Formula	Symmetry	System	Theory	Remark	Result
amorphous ZrO2/amorphous Al2O3 heterostructure	-	O atom (bonded to 3 Zr at 2.08 to 2.19 Å; 2.8 Å from the defect's centre; 4.0 Å into the amorphous ZrO2 from the interface) at an O vacancy (charge +2; 5.5 Å into the amorphous ZrO2 from the interface) in a stack	r2SCAN ΔSCF on HSE06 geometries	atoms' shifts narrowly missed their lab check; one small model of the interface; includes a wider rearrangement of the stack	XPS binding-energy shift of O 1s from the same atom's defect-free value 0.06 eV
the reaction SiF2N(CH3)2* → SiFN(CH3)2* + F* on Si-terminated Mo5Si3(110)	-	-	RPBE//rev-vdW-DF2	-	forward barrier Ea,fwd, referenced to the adsorbed reactant 0.50 eV
amorphous indium gallium oxide with an atomic In:Ga ratio of 1:2	-	O atom (bonded to 3 Ga; 2.37 Å from the defect) at an O vacancy holding one H (charge +1; as H on metal; the missing O was bonded to 3 Ga; nearest metals Ga at 1.9 Å, Ga at 2.3 Å, Ga at 2.7 Å, Ga at 2.9 Å and Ga at 2.9 Å)	HSE06 on r2SCAN geometries	such values missed their lab check; a learned potential made the glass	C_Q(¹⁷O) 7.02 MHz
zinc telluride	F-43m, No. 216	substitutional vanadium impurity at the Zn site	HSE06 hybrid DFT	spin-orbit coupling matters here, and is left out; less sure for a partly filled d or f shell; this method missed its lab check	(1+/0) CTL above the VBM 0.56 eV; (1+/0) CTL below the CBM 1.76 eV
antiferrodistortive STO	-	Ni_Ti, defect charge of 0	r2SCAN meta-GGA	-	avg. Bader charge (6 O sites, 1.9 Å from defect center) -1.20 e; avg. Bader charge (8 Sr sites, 3.3 Å from defect center) 1.63 e; Ti Bader charge (one atom, 3.9 Å from the defect center) 2.29 e
clean (111) surface of copper	-	Cl atom (in Cl4Ta; bonded to Ta, and to Cu of the surface; one of 3 alike) of the adsorbed product of the step TaCl5 → TaCl4* + Cl*, θ = 1.14 nm⁻²	PBEsol ΔSCF on r2SCAN+rVV10 geometries	not checked against measurements; the product may have lower forms	ΔEB(Cl 2p3/2) + Φ(adsorbate-free surface), relative to the average over 5 Cl bonded to Ta in gaseous TaCl5 -2.35 eV
SiH3 on Si-terminated HfSi(210) (b < c < a setting)	-	-	rev-vdW-DF2	this method missed its lab check	formation energy relative to SiH4(g) and H2(g) -1.01 eV
zircon-type hafnium silicate	-	Cu_Hf, charge -2, spin 1/2, about C2v symmetry, nucleus: Cu with 4 O at 2.06 to 2.11 Å, part of the defect and with the most spin	r2SCAN on HSE06 geometries	transition-metal guests' couplings missed their lab check; much of the isotropic part may be the PAW potential's error; the orbital term is left out, and may be large	Fermi contact contribution to the ⁶³Cu hyperfine coupling -233 MHz
the reaction CH3CH2OH* → CH3CH2O* + H* on Rh(111) precovered with 3.0 CH2CHCH2 per nm²	-	1.01 nm² cell	harmonic transition-state theory on rev-vdW-DF2	this method missed its lab check on clean surfaces' barriers; any barrier to entering the layer is left out	log10 of the reactive sticking coefficient at 300 °C, neglecting site blocking by the layer -2.7
Ta4N5	I4/m, No. 87	sodium impurity atoms dissolved, rich limits from the elemental reference phases or the onset of spontaneous vacancy formation, neglecting secondary compound phases	optB86b-vdW on r2SCAN geometries	not checked against measurements; this route is in doubt	activation energy for interstitial diffusion at equilibrium under Ta-rich conditions, referenced to the most stable site 5.64 eV; activation energy for interstitial diffusion at equilibrium under N-rich conditions, referenced to the most stable site 6.59 eV
metathesis reaction GaH(CH3)2 + SiH4 → GaH2(CH3) + SiH3CH3 in the gas phase	-	-	transition-state theory with Eckart tunneling on PW6B95-D3(BJ)//ωB97X-D3(BJ)	not checked against measurements	log10 k at 100 °C (high-pressure limit, k in cm³ molecule⁻¹ s⁻¹) -29.4; log10 k at 200 °C (high-pressure limit, k in cm³ molecule⁻¹ s⁻¹) -26.1; log10 k at 300 °C (high-pressure limit, k in cm³ molecule⁻¹ s⁻¹) -23.8; log10 k at 400 °C (high-pressure limit, k in cm³ molecule⁻¹ s⁻¹) -22.2
α-cristobalite SiO2(101) slab bearing 4.9 single silanols (≡Si-OH) per square nanometer of surface	-	band of the Si-O stretch of OH bonded to Hf and Si (one mode per cell) at the reacting site before the step O-HfBr3* + H2O → O-HfBr2(OH)* + HBr (earlier: HfBr4 binds at O-H and loses Br as HBr), computational cell 1.6 nm² in area	r2SCAN+rVV10	-	mean bond distance of the stretching bonds 1.677 angstrom; bond-projected interatomic force constant in Cartesian coordinates 18.4 eV/Å²